scalar-relativistic ωB97M-V predicts that an isolated pair of neutral Ne and Mg atoms (lowest electronic state found, relative to the separate atoms) (remark: not checked against measurements) has a potential energy of interaction with the atoms 1.4 Å apart of 5.073 eV, a potential energy of interaction with the atoms 1.5 Å apart of 3.411 eV, a potential energy of interaction with the atoms 1.6 Å apart of 2.383 eV, a potential energy of interaction with the atoms 1.8 Å apart of 1.299 eV, a potential energy of interaction with the atoms 2 Å apart of 0.785 eV and a potential energy of interaction with the atoms 2.2 Å apart of 0.493 eV.
scalar-relativistic PBE0 gives the Pd + Sb system (two neutral atoms in free space) (lowest-energy state found, with respect to the isolated atoms) (remark: not checked against measurements) a potential energy of interaction with the atoms 0.8 Å apart of 651.2 eV, a potential energy of interaction with the atoms 0.9 Å apart of 409.1 eV, a potential energy of interaction with the atoms 1 Å apart of 263.6 eV, a potential energy of interaction with the atoms 1.1 Å apart of 171.8 eV, a potential energy of interaction with the atoms 1.2 Å apart of 110.6 eV and a potential energy of interaction with the atoms 1.3 Å apart of 70.05 eV.
scalar-relativistic PBE0 predicts that the Ne + In system (two neutral atoms in free space) (lowest-energy state found, with respect to the isolated atoms) (remark: not checked against measurements) has a potential energy of interaction with the atoms 1.1 Å apart of 55.92 eV, a potential energy of interaction with the atoms 1.2 Å apart of 35.33 eV, a potential energy of interaction with the atoms 1.3 Å apart of 22.46 eV, a potential energy of interaction with the atoms 1.4 Å apart of 14.44 eV, a potential energy of interaction with the atoms 1.5 Å apart of 9.414 eV and a potential energy of interaction with the atoms 1.6 Å apart of 6.237 eV.
scalar-relativistic LDA predicts that the N + Br system (two neutral atoms in free space) (lowest-energy state found, with respect to the isolated atoms) (remark: not checked against measurements) has a potential energy of interaction with the atoms 0.9 Å apart of 64.45 eV, a potential energy of interaction with the atoms 1 Å apart of 35.95 eV, a potential energy of interaction with the atoms 1.1 Å apart of 18.78 eV, a potential energy of interaction with the atoms 1.2 Å apart of 8.628 eV, a potential energy of interaction with the atoms 1.3 Å apart of 2.727 eV and a potential energy of interaction with the atoms 1.4 Å apart of -0.614 eV.
scalar-relativistic MP2 predicts that an isolated pair of neutral S and Ga atoms (lowest electronic state found, relative to the separate atoms) (remark: not checked against measurements) has a potential energy of interaction with the atoms 1.8 Å apart of -2.812 eV and a potential energy of interaction with the atoms 2 Å apart of -3.658 eV.
scalar-relativistic ωB97M-V predicts that the Cl + Sc system (two neutral atoms in free space) (lowest-energy state found, with respect to the isolated atoms) (remark: not checked against measurements) has a potential energy of interaction with the atoms 0.45 Å apart of 1076.0 eV, a potential energy of interaction with the atoms 0.5 Å apart of 810.4 eV, a potential energy of interaction with the atoms 0.6 Å apart of 489.8 eV, a potential energy of interaction with the atoms 0.7 Å apart of 315.7 eV, a potential energy of interaction with the atoms 0.8 Å apart of 199.3 eV and a potential energy of interaction with the atoms 0.9 Å apart of 124.2 eV.
scalar-relativistic PBE0 predicts that the Be + In system (two neutral atoms in free space) (lowest-energy state found, with respect to the isolated atoms) (remark: not checked against measurements) has a potential energy of interaction with the atoms 1.5 Å apart of 6.135 eV, a potential energy of interaction with the atoms 1.6 Å apart of 4.117 eV, a potential energy of interaction with the atoms 1.8 Å apart of 1.738 eV, a potential energy of interaction with the atoms 2 Å apart of 0.370 eV, a potential energy of interaction with the atoms 2.2 Å apart of -0.345 eV and a potential energy of interaction with the atoms 2.4 Å apart of -0.622 eV.
scalar-relativistic PBE0 predicts that the S + Ar system (two neutral atoms in free space) (lowest-energy state found, with respect to the isolated atoms) (remark: not checked against measurements) has a potential energy of interaction with the atoms 1 Å apart of 81.96 eV, a potential energy of interaction with the atoms 1.1 Å apart of 51.91 eV, a potential energy of interaction with the atoms 1.2 Å apart of 32.78 eV, a potential energy of interaction with the atoms 1.3 Å apart of 20.73 eV, a potential energy of interaction with the atoms 1.4 Å apart of 13.17 eV and a potential energy of interaction with the atoms 1.5 Å apart of 8.440 eV.
scalar-relativistic ωB97M-V gives the Sc + W system (two neutral atoms in free space) (lowest-energy state found, with respect to the isolated atoms) (remark: not checked against measurements; lacks spin-orbit coupling, which matters here) a potential energy of interaction with the atoms 1.6 Å apart of 5.052 eV, a potential energy of interaction with the atoms 1.8 Å apart of 0.422 eV and a potential energy of interaction with the atoms 2 Å apart of -0.826 eV.
scalar-relativistic ωB97M-V gives the Al + Ni system (two neutral atoms in free space) (lowest-energy state found, with respect to the isolated atoms) (remark: not checked against measurements) a potential energy of interaction with the atoms 1.8 Å apart of -0.557 eV and a potential energy of interaction with the atoms 2 Å apart of -1.672 eV.
scalar-relativistic ωB97M-V gives the Y + Hf system (two neutral atoms in free space) (lowest-energy state found, with respect to the isolated atoms) (remark: not checked against measurements) a potential energy of interaction with the atoms 0.35 Å apart of 9490.6 eV, a potential energy of interaction with the atoms 0.4 Å apart of 6502.6 eV, a potential energy of interaction with the atoms 0.45 Å apart of 4583.2 eV, a potential energy of interaction with the atoms 0.5 Å apart of 3262.3 eV, a potential energy of interaction with the atoms 0.6 Å apart of 1701.2 eV and a potential energy of interaction with the atoms 0.7 Å apart of 961.3 eV.
scalar-relativistic PBE0 predicts that the He + Fe system (two neutral atoms in free space) (lowest-energy state found, with respect to the isolated atoms) (remark: not checked against measurements) has a potential energy of interaction with the atoms 0.25 Å apart of 754.0 eV, a potential energy of interaction with the atoms 0.3 Å apart of 491.7 eV, a potential energy of interaction with the atoms 0.35 Å apart of 331.1 eV, a potential energy of interaction with the atoms 0.4 Å apart of 229.9 eV, a potential energy of interaction with the atoms 0.45 Å apart of 164.3 eV and a potential energy of interaction with the atoms 0.5 Å apart of 120.5 eV.
scalar-relativistic r2SCAN gives the Li + Ge system (two neutral atoms in free space) (lowest-energy state found, with respect to the isolated atoms) (remark: not checked against measurements) a potential energy of interaction with the atoms 0.7 Å apart of 78.74 eV, a potential energy of interaction with the atoms 0.8 Å apart of 48.49 eV, a potential energy of interaction with the atoms 0.9 Å apart of 31.09 eV, a potential energy of interaction with the atoms 1 Å apart of 20.70 eV, a potential energy of interaction with the atoms 1.1 Å apart of 14.17 eV and a potential energy of interaction with the atoms 1.2 Å apart of 9.868 eV.
scalar-relativistic Hartree-Fock gives the Fe + Se system (two neutral atoms in free space) (lowest-energy state found, with respect to the isolated atoms) (remark: not checked against measurements) a potential energy of interaction with the atoms 1.2 Å apart of 44.60 eV, a potential energy of interaction with the atoms 1.3 Å apart of 29.09 eV, a potential energy of interaction with the atoms 1.4 Å apart of 18.60 eV, a potential energy of interaction with the atoms 1.5 Å apart of 11.71 eV, a potential energy of interaction with the atoms 1.6 Å apart of 7.138 eV and a potential energy of interaction with the atoms 1.8 Å apart of 2.135 eV.
scalar-relativistic CCSD(T) predicts that the Ag + Ir system (two neutral atoms in free space) (lowest-energy state found, with respect to the isolated atoms) (remark: not checked against measurements; lacks spin-orbit coupling, which matters here) has a potential energy of interaction with the atoms 1.1 Å apart of 169.6 eV, a potential energy of interaction with the atoms 1.2 Å apart of 109.2 eV, a potential energy of interaction with the atoms 1.3 Å apart of 70.32 eV, a potential energy of interaction with the atoms 1.4 Å apart of 45.32 eV, a potential energy of interaction with the atoms 1.5 Å apart of 28.84 eV and a potential energy of interaction with the atoms 1.6 Å apart of 18.17 eV.
scalar-relativistic CCSD(T) gives the Al + Mn system (two neutral atoms in free space) (lowest-energy state found, with respect to the isolated atoms) (remark: not checked against measurements) a potential energy of interaction with the atoms 1.2 Å apart of 26.03 eV, a potential energy of interaction with the atoms 1.3 Å apart of 17.30 eV, a potential energy of interaction with the atoms 1.4 Å apart of 11.74 eV, a potential energy of interaction with the atoms 1.5 Å apart of 8.066 eV, a potential energy of interaction with the atoms 1.6 Å apart of 5.559 eV and a potential energy of interaction with the atoms 1.8 Å apart of 2.615 eV.
scalar-relativistic Hartree-Fock predicts that an isolated pair of neutral B and Nb atoms (lowest electronic state found, relative to the separate atoms) (remark: not checked against measurements) has a potential energy of interaction with the atoms 0.4 Å apart of 861.8 eV, a potential energy of interaction with the atoms 0.45 Å apart of 623.9 eV, a potential energy of interaction with the atoms 0.5 Å apart of 463.1 eV, a potential energy of interaction with the atoms 0.6 Å apart of 270.7 eV, a potential energy of interaction with the atoms 0.7 Å apart of 164.4 eV and a potential energy of interaction with the atoms 0.8 Å apart of 99.86 eV.
scalar-relativistic Hartree-Fock predicts that the Y + Au system (two neutral atoms in free space) (lowest-energy state found, with respect to the isolated atoms) (remark: not checked against measurements) has a potential energy of interaction with the atoms 1.4 Å apart of 43.45 eV, a potential energy of interaction with the atoms 1.5 Å apart of 28.57 eV, a potential energy of interaction with the atoms 1.6 Å apart of 18.88 eV, a potential energy of interaction with the atoms 1.8 Å apart of 8.220 eV, a potential energy of interaction with the atoms 2 Å apart of 3.152 eV and a potential energy of interaction with the atoms 2.2 Å apart of 0.554 eV.
scalar-relativistic r2SCAN gives an isolated pair of neutral Fe and Ru atoms (lowest electronic state found, relative to the separate atoms) (remark: not checked against measurements) a potential energy of interaction with the atoms 0.25 Å apart of 11574.1 eV, a potential energy of interaction with the atoms 0.3 Å apart of 7445.4 eV, a potential energy of interaction with the atoms 0.35 Å apart of 4991.1 eV, a potential energy of interaction with the atoms 0.4 Å apart of 3473.3 eV, a potential energy of interaction with the atoms 0.45 Å apart of 2478.0 eV and a potential energy of interaction with the atoms 0.5 Å apart of 1815.4 eV.
scalar-relativistic Hartree-Fock predicts that the Mn + Hg system (two neutral atoms in free space) (lowest-energy state found, with respect to the isolated atoms) (remark: not checked against measurements) has a potential energy of interaction with the atoms 0.3 Å apart of 10981.8 eV, a potential energy of interaction with the atoms 0.35 Å apart of 7278.8 eV, a potential energy of interaction with the atoms 0.4 Å apart of 4947.0 eV, a potential energy of interaction with the atoms 0.45 Å apart of 3483.7 eV, a potential energy of interaction with the atoms 0.5 Å apart of 2523.8 eV and a potential energy of interaction with the atoms 0.6 Å apart of 1376.5 eV.
scalar-relativistic PBE0 gives the Be + Zn system (two neutral atoms in free space) (lowest-energy state found, with respect to the isolated atoms) (remark: not checked against measurements) a potential energy of interaction with the atoms 1.4 Å apart of 6.240 eV, a potential energy of interaction with the atoms 1.5 Å apart of 4.466 eV, a potential energy of interaction with the atoms 1.6 Å apart of 3.222 eV, a potential energy of interaction with the atoms 1.8 Å apart of 1.659 eV, a potential energy of interaction with the atoms 2 Å apart of 0.700 eV and a potential energy of interaction with the atoms 2.2 Å apart of 0.222 eV.
scalar-relativistic MP2 gives the B + Os system (two neutral atoms in free space) (lowest-energy state found, with respect to the isolated atoms) (remark: not checked against measurements; lacks spin-orbit coupling, which matters here) a potential energy of interaction with the atoms 0.7 Å apart of 188.7 eV, a potential energy of interaction with the atoms 0.8 Å apart of 110.0 eV, a potential energy of interaction with the atoms 0.9 Å apart of 64.38 eV, a potential energy of interaction with the atoms 1 Å apart of 37.39 eV, a potential energy of interaction with the atoms 1.1 Å apart of 19.93 eV and a potential energy of interaction with the atoms 1.2 Å apart of 9.359 eV.
scalar-relativistic PBE0 gives the Sn + Re system (two neutral atoms in free space) (lowest-energy state found, with respect to the isolated atoms) (remark: not checked against measurements; lacks spin-orbit coupling, which matters here) a potential energy of interaction with the atoms 1.8 Å apart of 8.093 eV, a potential energy of interaction with the atoms 2 Å apart of 1.431 eV, a potential energy of interaction with the atoms 2.2 Å apart of -1.315 eV and a potential energy of interaction with the atoms 2.4 Å apart of -2.205 eV.
scalar-relativistic PBE0 gives an isolated pair of neutral Mg and Ir atoms (lowest electronic state found, relative to the separate atoms) (remark: not checked against measurements; lacks spin-orbit coupling, which matters here) a potential energy of interaction with the atoms 0.9 Å apart of 168.8 eV, a potential energy of interaction with the atoms 1 Å apart of 106.1 eV, a potential energy of interaction with the atoms 1.1 Å apart of 66.97 eV, a potential energy of interaction with the atoms 1.2 Å apart of 42.76 eV, a potential energy of interaction with the atoms 1.3 Å apart of 27.57 eV and a potential energy of interaction with the atoms 1.4 Å apart of 17.79 eV.
scalar-relativistic Hartree-Fock gives the V + Co system (two neutral atoms in free space) (lowest-energy state found, with respect to the isolated atoms) (remark: not checked against measurements) a potential energy of interaction with the atoms 0.5 Å apart of 1081.5 eV, a potential energy of interaction with the atoms 0.6 Å apart of 544.2 eV, a potential energy of interaction with the atoms 0.7 Å apart of 293.5 eV, a potential energy of interaction with the atoms 0.8 Å apart of 169.7 eV, a potential energy of interaction with the atoms 0.9 Å apart of 102.3 eV and a potential energy of interaction with the atoms 1 Å apart of 63.25 eV.
scalar-relativistic PBE0 gives an isolated pair of neutral Cl and Nb atoms (lowest electronic state found, relative to the separate atoms) (remark: not checked against measurements) a potential energy of interaction with the atoms 2 Å apart of -3.559 eV.
scalar-relativistic PBE0 gives the Mn + Xe system (two neutral atoms in free space) (lowest-energy state found, with respect to the isolated atoms) (remark: not checked against measurements) a potential energy of interaction with the atoms 0.7 Å apart of 657.4 eV, a potential energy of interaction with the atoms 0.8 Å apart of 411.6 eV, a potential energy of interaction with the atoms 0.9 Å apart of 265.9 eV, a potential energy of interaction with the atoms 1 Å apart of 171.7 eV, a potential energy of interaction with the atoms 1.1 Å apart of 112.3 eV and a potential energy of interaction with the atoms 1.2 Å apart of 76.07 eV.
scalar-relativistic CCSD(T) predicts that the Mn + W system (two neutral atoms in free space) (lowest-energy state found, with respect to the isolated atoms) (remark: not checked against measurements) has a potential energy of interaction with the atoms 0.4 Å apart of 4576.9 eV, a potential energy of interaction with the atoms 0.45 Å apart of 3180.4 eV, a potential energy of interaction with the atoms 0.5 Å apart of 2272.8 eV, a potential energy of interaction with the atoms 0.6 Å apart of 1226.0 eV, a potential energy of interaction with the atoms 0.7 Å apart of 672.5 eV and a potential energy of interaction with the atoms 0.8 Å apart of 371.9 eV.
scalar-relativistic ωB97M-V gives an isolated pair of neutral Ar and Hg atoms (lowest electronic state found, relative to the separate atoms) (remark: not checked against measurements) a potential energy of interaction with the atoms 2.2 Å apart of 2.441 eV, a potential energy of interaction with the atoms 2.4 Å apart of 1.309 eV, a potential energy of interaction with the atoms 2.6 Å apart of 0.689 eV, a potential energy of interaction with the atoms 2.8 Å apart of 0.350 eV, a potential energy of interaction with the atoms 3 Å apart of 0.166 eV and a potential energy of interaction with the atoms 3.25 Å apart of 0.054 eV.
scalar-relativistic r2SCAN predicts that an isolated pair of neutral Cd and Bi atoms (lowest electronic state found, relative to the separate atoms) (remark: not checked against measurements; lacks spin-orbit coupling, which matters here) has a potential energy of interaction with the atoms 1.2 Å apart of 146.2 eV, a potential energy of interaction with the atoms 1.3 Å apart of 95.40 eV, a potential energy of interaction with the atoms 1.4 Å apart of 62.25 eV, a potential energy of interaction with the atoms 1.5 Å apart of 40.84 eV, a potential energy of interaction with the atoms 1.6 Å apart of 26.88 eV and a potential energy of interaction with the atoms 1.8 Å apart of 11.65 eV.
scalar-relativistic ωB97M-V gives the Cu + As system (two neutral atoms in free space) (lowest-energy state found, with respect to the isolated atoms) (remark: not checked against measurements) a potential energy of interaction with the atoms 2 Å apart of -1.703 eV.
scalar-relativistic PBE0 gives the Re + Au system (two neutral atoms in free space) (lowest-energy state found, with respect to the isolated atoms) (remark: not checked against measurements) a potential energy of interaction with the atoms 0.45 Å apart of 7776.5 eV, a potential energy of interaction with the atoms 0.5 Å apart of 5434.3 eV, a potential energy of interaction with the atoms 0.6 Å apart of 2773.8 eV, a potential energy of interaction with the atoms 0.7 Å apart of 1531.2 eV, a potential energy of interaction with the atoms 0.8 Å apart of 882.0 eV and a potential energy of interaction with the atoms 0.9 Å apart of 523.5 eV.